DFT results

Cu2SnBr6 (space group R-3) (ion: Cu, by: vacancy, directions: 1) was studied in HSE06 (on a learned potential's structures, which DFT didn't relax again where its forces were small, with any size correction from that potential's own relaxations, and in HSE06's lattice) (remark: here with no correction for the supercell's size), where its activation energy for copper migration by the vacancy mechanism along the most favourable path, calculated with HSE06 equals 0.24 eV.